Calculated properties

* Sr2ZnGeN in P21/m: DFT-r2SCAN zz component of the Zn electric-field-gradient tensor in its principal axis system -13.3 ×10²¹ V/m², asymmetry parameter η of the Zn EFG tensor 0.62, absolute value of eQV_zz/h at the zinc nucleus 39.4 MHz, highest NQR transition frequency for Zn 11.1 MHz, zz component of the Ge electric-field-gradient tensor in its principal axis system 15.7 ×10²¹ V/m², asymmetry parameter η of the Ge EFG tensor 0.28
* Na2Fe(AsO4)(CO3) in P21/m: r²SCAN+U zz component of the Na electric-field-gradient tensor in its principal axis system 1.15 ×10²¹ V/m², asymmetry parameter η of the Na EFG tensor 0.91, absolute value of eQV_zz/h at the sodium nucleus 2.90 MHz, highest NQR transition frequency for Na 1.64 MHz, zz component of the Fe electric-field-gradient tensor in its principal axis system -1.08 ×10²¹ V/m², asymmetry parameter η of the Fe EFG tensor 0.40
* AgAl₂Ni in P4/mmm, No. 123: DFT-r2SCAN zz component of the Al electric-field-gradient tensor in its principal axis system 0.78 ×10²¹ V/m², asymmetry parameter η of the Al EFG tensor 0.00, absolute value of eQV_zz/h at the aluminum nucleus 2.75 MHz, highest NQR transition frequency for Al 0.824 MHz
* BaHgS₄Sn in Pnn2, No. 34: r²SCAN+rVV10 zz component of the Sn electric-field-gradient tensor in its principal axis system -11.3 ×10²¹ V/m², asymmetry parameter η of the Sn EFG tensor 0.59
* Mn₂O₁₂P₃Sn in R3̄c, No. 167: r²SCAN+U zz component of the P electric-field-gradient tensor in its principal axis system -3.88 ×10²¹ V/m², asymmetry parameter η of the P EFG tensor 0.90
* AuBr₂ClFr in I4/mmm, No. 139: r²SCAN+rVV10 zz component of the Cl electric-field-gradient tensor in its principal axis system 19.6 ×10²¹ V/m², asymmetry parameter η of the Cl EFG tensor 0.00, absolute value of eQV_zz/h at the chlorine nucleus 38.8 MHz, highest NQR transition frequency for Cl 19.4 MHz
* AgAsCeO in P4/nmm, No. 129: DFT-r2SCAN zz component of the Ag electric-field-gradient tensor in its principal axis system 0.13 ×10²¹ V/m², asymmetry parameter η of the Ag EFG tensor 0.00, zz component of the As electric-field-gradient tensor in its principal axis system 5.40 ×10²¹ V/m², asymmetry parameter η of the As EFG tensor 0.00, absolute value of eQV_zz/h at the arsenic nucleus 40.6 MHz, highest NQR transition frequency for As 20.3 MHz
* RbCo2PdBr8 in P-1: r²SCAN+U+rVV10 zz component of the Rb electric-field-gradient tensor in its principal axis system 2.79 ×10²¹ V/m², asymmetry parameter η of the Rb EFG tensor 0.34, absolute value of eQV_zz/h at the rubidium nucleus 9.02 MHz, highest NQR transition frequency for Rb 4.60 MHz, zz component of the Co electric-field-gradient tensor in its principal axis system -1.30 ×10²¹ V/m², asymmetry parameter η of the Co EFG tensor 0.67
* Mo₅Nb₆Si in Immm, No. 71: DFT-r2SCAN zz component of the Si electric-field-gradient tensor in its principal axis system -0.44 ×10²¹ V/m², asymmetry parameter η of the Si EFG tensor 0.76
* Co₃Rh in Pmm2, No. 25: DFT-r2SCAN zz component of the Rh electric-field-gradient tensor in its principal axis system 1.65 ×10²¹ V/m², asymmetry parameter η of the Rh EFG tensor 0.24
* F₆Fr₂ScTl in Fm3̄m, No. 225: DFT-r2SCAN zz component of the Fr electric-field-gradient tensor in its principal axis system 0.00 ×10²¹ V/m², zz component of the Tl electric-field-gradient tensor in its principal axis system 0.00 ×10²¹ V/m², zz component of the Sc electric-field-gradient tensor in its principal axis system 0.00 ×10²¹ V/m², zz component of the F electric-field-gradient tensor in its principal axis system 2.56 ×10²¹ V/m², asymmetry parameter η of the F EFG tensor 0.00
* Ti2CSb in R-3m: DFT-r2SCAN zz component of the Ti electric-field-gradient tensor in its principal axis system 1.71 ×10²¹ V/m², asymmetry parameter η of the Ti EFG tensor 0.00, absolute value of eQV_zz/h at the titanium nucleus 10.2 MHz, highest NQR transition frequency for Ti 2.19 MHz, zz component of the C electric-field-gradient tensor in its principal axis system 0.23 ×10²¹ V/m², asymmetry parameter η of the C EFG tensor 0.00
* Y2CoSi2 in C2/m: DFT-r2SCAN zz component of the Co electric-field-gradient tensor in its principal axis system -5.16 ×10²¹ V/m², asymmetry parameter η of the Co EFG tensor 0.81, absolute value of eQV_zz/h at the cobalt nucleus 52.4 MHz, highest NQR transition frequency for Co 10.4 MHz
* Sc3ZnAl in Cmcm: DFT-r2SCAN zz component of the Zn electric-field-gradient tensor in its principal axis system -0.95 ×10²¹ V/m², asymmetry parameter η of the Zn EFG tensor 0.05, absolute value of eQV_zz/h at the zinc nucleus 2.79 MHz, highest NQR transition frequency for Zn 0.836 MHz, zz component of the Al electric-field-gradient tensor in its principal axis system -0.10 ×10²¹ V/m², asymmetry parameter η of the Al EFG tensor 0.61
* TlTiO(PO₄) (thallium titanyl phosphate) in Pnna, No. 52: DFT-r2SCAN zz component of the Tl electric-field-gradient tensor in its principal axis system -16.4 ×10²¹ V/m², asymmetry parameter η of the Tl EFG tensor 0.82
* PS₂ScSe₂ in P1̄, No. 2: r²SCAN+rVV10 zz component of the Sc electric-field-gradient tensor in its principal axis system -1.91 ×10²¹ V/m², asymmetry parameter η of the Sc EFG tensor 0.64, absolute value of eQV_zz/h at the scandium nucleus 10.2 MHz, highest NQR transition frequency for Sc 2.09 MHz, zz component of the P electric-field-gradient tensor in its principal axis system -1.48 ×10²¹ V/m², asymmetry parameter η of the P EFG tensor 0.28
* ordered BaBr₁.₅Cl₀.₅ in P4̄m2, No. 115: r²SCAN+rVV10 zz component of the Ba electric-field-gradient tensor in its principal axis system -0.75 ×10²¹ V/m², asymmetry parameter η of the Ba EFG tensor 0.98, absolute value of eQV_zz/h at the barium nucleus 4.29 MHz, highest NQR transition frequency for Ba 2.46 MHz, zz component of the Cl electric-field-gradient tensor in its principal axis system -0.31 ×10²¹ V/m², asymmetry parameter η of the Cl EFG tensor 0.00
* AgAuIn₂Se₄ in I4̄2m, No. 121: r²SCAN+rVV10 zz component of the Se electric-field-gradient tensor in its principal axis system -16.1 ×10²¹ V/m², asymmetry parameter η of the Se EFG tensor 0.50
* Al₄FeIr₃ in I4/mmm, No. 139: DFT-r2SCAN zz component of the Fe electric-field-gradient tensor in its principal axis system 0.63 ×10²¹ V/m², asymmetry parameter η of the Fe EFG tensor 0.00, zz component of the Al electric-field-gradient tensor in its principal axis system 0.25 ×10²¹ V/m², asymmetry parameter η of the Al EFG tensor 0.95, absolute value of eQV_zz/h at the aluminum nucleus 0.892 MHz, highest NQR transition frequency for Al 0.238 MHz
* KCaAcCl6 in P-31c: r²SCAN+rVV10 zz component of the K electric-field-gradient tensor in its principal axis system 0.58 ×10²¹ V/m², asymmetry parameter η of the K EFG tensor 0.00, absolute value of eQV_zz/h at the potassium nucleus 0.840 MHz, highest NQR transition frequency for K 0.420 MHz, zz component of the Ca electric-field-gradient tensor in its principal axis system 0.43 ×10²¹ V/m², asymmetry parameter η of the Ca EFG tensor 0.00
* Ge₃La₂Pd₄Pt in P4̄m2, No. 115: DFT-r2SCAN zz component of the La electric-field-gradient tensor in its principal axis system 1.91 ×10²¹ V/m², asymmetry parameter η of the La EFG tensor 0.61, absolute value of eQV_zz/h at the lanthanum nucleus 9.52 MHz, highest NQR transition frequency for La 1.96 MHz
* BaFe4B4 in P42/n: DFT-r2SCAN zz component of the Ba electric-field-gradient tensor in its principal axis system 24.3 ×10²¹ V/m², asymmetry parameter η of the Ba EFG tensor 0.00, absolute value of eQV_zz/h at the barium nucleus 138 MHz, highest NQR transition frequency for Ba 69.2 MHz, zz component of the Fe electric-field-gradient tensor in its principal axis system -8.74 ×10²¹ V/m², asymmetry parameter η of the Fe EFG tensor 0.26
* CoFe₅ in P4/mmm, No. 123: DFT-r2SCAN zz component of the Co electric-field-gradient tensor in its principal axis system -0.60 ×10²¹ V/m², asymmetry parameter η of the Co EFG tensor 0.00, absolute value of eQV_zz/h at the cobalt nucleus 6.09 MHz, highest NQR transition frequency for Co 1.31 MHz
* Hf₄N₂PZn in P6̄m2, No. 187: DFT-r2SCAN zz component of the Zn electric-field-gradient tensor in its principal axis system -11.2 ×10²¹ V/m², asymmetry parameter η of the Zn EFG tensor 0.00, absolute value of eQV_zz/h at the zinc nucleus 33.1 MHz, highest NQR transition frequency for Zn 9.92 MHz, zz component of the P electric-field-gradient tensor in its principal axis system 0.87 ×10²¹ V/m², asymmetry parameter η of the P EFG tensor 0.00